Calculations on HfTiInN (P-3m1) with r2SCAN+D3(BJ)-ATM yield a formation energy of -1.19 eV per atom.